Simulation summary

VMo$_{4}$(0001) surface [R$\bar{3}$m], 8.9 Å film; SevenNet-0 (machine-learned potential); surface energy: 3.20 J/m²
In$_{4}$PAs$_{3}$(110) surface [Pmn2$_{1}$], 8.3 Å film; HSE; surface energy: 0.76 J/m²
V5Si [Cmmm], (010) surface, 18.3 Å film; HSE (remark: doubtful: it includes the strain energy of another functional's geometry); surface energy: 3.18 J/m²
Mn$_{5}$FeCo$_{6}$(010) surface [Cmmm], 17.9 Å film; GGA-PBEsol; surface energy: 2.81 J/m²
La$_{6}$SbTe$_{3}$S$_{2}$(010) surface [C2/m], 13.0 Å film; BEEF-vdW (remark: doubtful: it includes the strain energy of another functional's geometry); surface energy: 0.86 J/m²
Sc4Pd2Al [R-3m], (0001) surface, 22.0 Å film; r²SCAN; surface energy: 0.97 J/m²
CrSi(101) surface [P4/nmm], 10.3 Å film; HSE (remark: doubtful: it includes the strain energy of another functional's geometry); surface energy: 3.02 J/m²
YNbN2 [Pnma], (010) surface, 4.9 Å film; PET-OMAD-S (machine-learned potential); surface energy: 2.03 J/m²